Calculated properties

## OH-terminated anatase TiO2(001) (4.7 terminal OH nm⁻²), Zn atom (in C2H5Zn; bonded to C, and to 2 O of the surface) of the adsorbed product of the step O-H* + ZnEt2 → O-ZnEt* + C2H6, surface coverage 0.78 nm⁻²
r2SCAN+rVV10 results
remark: the real surface's full reconstruction is left out; the product may have lower forms
bond length Zn-C: 1.93 Å
shortest bond length Zn-O (to the surface): 1.90 Å
longest bond length Zn-O (to the surface): 2.12 Å
height above the adsorbate-free surface's top heavy atom: 1.1 Å

## reaction in which H2SO5 oxidizes the Si-Si bond of the silicon model cluster Si(SiH3)F2-SiH3 in water, nonconcerted oxidation, 3 additional explicit H₂O, 1 M preformed etchant complex
PBE0-D3(BJ)/SMD//B3LYP-D4 results
remark: this method missed its lab check
Gibbs energy barrier at 25 °C (largest rise from the reactants or any minimum reached first): 67.7 kJ/mol
log10 of the Eyring rate per bond in s⁻¹ (25 °C, 1 mol/L of preassociated etchant): 0.9